Calculated properties

PBEsol on rescaled r2SCAN geometries predicts that interstitial He in Ta [P42/mnm] (another low site, He next to 4 Ta, 1.83 Å from the nearest ideal Ta site) (remark: not checked against measurements) has an energy above the r2SCAN ground-state configuration (He coordinated by 4 Ta, ZPE not included) of -0.02 eV.

r2SCAN gives a Fᵢ center in cobalt disilicide [Fm3̄m, no. 225] (metastable site, F coordinated by 2 Si, Co host atoms relaxed off their lattice sites, 1.07 Å from nearest ideal Co site) (remark: not checked against measurements) an energy relative to r2SCAN's most stable site (F next to 2 Si, host Co displaced off the lattice sites), without zero-point energy of 0.08 eV.

r2SCAN+rVV10 on rescaled r2SCAN geometries predicts that a Brᵢ center in copper [Fm3̄m, no. 225] (additional low-lying site, Br in 7-fold Cu coordination, offset by 1.57 Å from the nearest unrelaxed Cu position) (remark: not checked against measurements; the small cell strains the interstitial, raising its energy) has an energy above the r2SCAN most stable configuration, 6-fold Cu-coordinated Br with host Cu shifted from its lattice positions, ZPE not included of 0.06 eV.

r2SCAN predicts that interstitial C in Ta2N [P-31m] (another low site, C takes a site of N and pushes that atom out, C next to 6 Ta, host N displaced off the lattice sites, 0.04 Å from the nearest ideal N site) (remark: not checked against measurements; the lowest interstitial has a host atom off its site, which may take a high barrier to reach) has an energy relative to r2SCAN's most stable site (C next to 6 Ta, host N displaced off the lattice sites), without zero-point energy of 0.10 eV.

PBEsol on rescaled r2SCAN geometries predicts that interstitial He in Ti [P63/mmc] (another low site, He next to 4 Ti, 1.65 Å from the nearest ideal Ti site) (remark: not checked against measurements) has an energy above the r2SCAN ground-state configuration (He coordinated by 3 Ti, ZPE not included) of 0.19 eV.

r2SCAN gives a Fᵢ center in niobium monocarbide [Fm3̄m, no. 225] (another low-energy configuration, substitutional F on the C sublattice with the ejected C left off-lattice, F with 6 Nb and 4 C neighbors and 0.42 Å from the closest C site of the perfect crystal) (remark: not checked against measurements) a ΔE without ZPE vs. the lowest-energy r2SCAN site (F next to 6 Nb and 4 C, host C off-lattice) of 0.07 eV.

RPBE on rescaled r2SCAN geometries predicts that interstitial N in TiB2 [P6/mmm] (another low site, N next to 2 B and 3 Ti, 1.61 Å from the nearest ideal B site) (remark: not checked against measurements) has an energy above the r2SCAN most stable configuration, 2-fold B-coordinated N with host B shifted from its lattice positions, ZPE not included of 0.03 eV.

r2SCAN+rVV10 on rescaled r2SCAN geometries predicts that interstitial S in TiSi2 [Cmcm] (another low site, S next to 2 Si and 3 Ti, host Si displaced off the lattice sites, 1.13 Å from the nearest ideal Si site) (remark: not checked against measurements) has a ZPE-uncorrected site energy measured from the r2SCAN-preferred sulfur site (coordination of 3 Si and 2 Ti) of 0.04 eV.